Calculations on the loss of one H atom from adsorbed CH₃CH₂I to the Ir(111) surface, leaving CH₃CHI* and H*, at a fluorine precoverage of 11.6 atoms per nm² (1.03 nm² cell) with harmonic transition-state theory on RPBE//rev-vdW-DF2 (remark: any barrier to entering the layer is left out) yield a log10 of the reaction probability per collision from the gas (300 °C, if the layer doesn't block it) of -5.3.
With harmonic transition-state theory on optB88-vdW//rev-vdW-DF2, we obtain for the reaction SiH3N(CH3)2* → N(CH3)2* + SiH3* on Si-terminated PtSi(011) (axes b < a < c) precovered with 3.8 CH2CHCH2 per nm² (1.58 nm² cell) (remark: the same calculation in rev-vdW-DF2 missed its lab check on clean surfaces' barriers; any barrier to entering the layer is left out; may be too fast, as any rise to the separated fragments isn't counted) a log10 of the reaction probability per collision from the gas (300 °C, if the layer doesn't block it) of -4.5.
With harmonic transition-state theory on r2SCAN+rVV10//rev-vdW-DF2, we obtain for the reaction Ru(dmbd)(CO)3* → Ru(CH3C(CH)C(CH2)CH3)(CO)3* + H* on Ru(10-15) precovered with 11.8 H per nm² (1.69 nm² cell, dmbd: 2,3-dimethylbutadiene) (remark: the same calculation in rev-vdW-DF2 missed its lab check on clean surfaces' barriers; may be too fast, as any rise to the separated fragments isn't counted) a log10 of the reaction probability per collision from the gas (300 °C, if the layer doesn't block it) of 0.0.
With harmonic transition-state theory on rev-vdW-DF2, we obtain for the reaction HCOOH* → CHOH* + O* on Mo(110) precovered with 2.7 N(CH3)2 per nm² (1.12 nm² cell) (remark: this method missed its lab check on clean surfaces' barriers; the barrier may be too high, as the path starts above the reactants' lowest state; any barrier to entering the layer is left out) a log10 of the reaction probability per collision from the gas (300 °C, if the layer doesn't block it) of 0.0.
With harmonic transition-state theory on r2SCAN+rVV10//rev-vdW-DF2, we obtain for the reaction AlCl3* → AlCl2* + Cl* on Al/Sc-terminated Al3Sc(111) precovered with 2.5 Me-amd per nm² (2.03 nm² cell, Me-amd: N,N'-dimethylacetamidinate) (remark: the same calculation in rev-vdW-DF2 missed its lab check on clean surfaces' barriers; the saddle has no imaginary mode on a rigid slab; the layer rearranges into a higher form than its reference, and a lower one may exist; may be too fast, as any rise to the separated fragments isn't counted) a log10 of the reaction probability per collision from the gas (300 °C, if the layer doesn't block it) of 0.0.
With harmonic transition-state theory on optB88-vdW//rev-vdW-DF2, we obtain for Ti(CH₃)Cl₃* dissociation to Ti(CH₃)Cl₂* and Cl* on CH₃-precovered (8.8 nm⁻²), Si-terminated C54-TiSi₂(111) (1.36 nm² cell) (remark: the same calculation in rev-vdW-DF2 missed its lab check on clean surfaces' barriers; the barrier may be too high, as the path starts above the reactants' lowest state; the surface itself rearranges; the layer rearranges into a higher form than its reference, and a lower one may exist; may include a further rebuilding of the surface; may be too fast, as any rise to the separated fragments isn't counted) a log10 of the reaction probability per collision from the gas (300 °C, if the layer doesn't block it) of -19.4.
Calculations on the reaction HCOOH* → HCO* + OH* on Rh(111) precovered with 1.9 acac per nm² (1.57 nm² cell, acac: acetylacetonate) with harmonic transition-state theory on r2SCAN+rVV10//rev-vdW-DF2 (remark: the same calculation in rev-vdW-DF2 missed its lab check on clean surfaces' barriers; any barrier to entering the layer is left out; the slab's lower magnetic state isn't used) yield a log10 of the reaction probability per collision from the gas (300 °C, if the layer doesn't block it) of 0.0.
With harmonic transition-state theory on rev-vdW-DF2, we obtain for SiH₃Cl(a) → SiH₂Cl(a) + H(a) on Si-terminated t-MoSi₂(112) predosed to a coverage of 8.1 Cl atoms/nm² (1.24 nm² cell) (remark: this method missed its lab check on clean surfaces' barriers; the layer has a lower arrangement that the search missed; the surface itself rearranges; the layer rearranges into a higher form than its reference, and a lower one may exist; may include a further rebuilding of the surface) a log10 of the reaction probability per collision from the gas (300 °C, if the layer doesn't block it) of -15.6.